{"formula": "HfTeH2", "sg": "R3m", "xc": "LAK", "calculated band gap [eV]": 0.7}
{"formula": "rhombohedral SrTl2O2", "sg": "R-3m", "case": "2D sheet, 1 ML", "xc": "HISS", "calculated band gap [eV]": 3.3}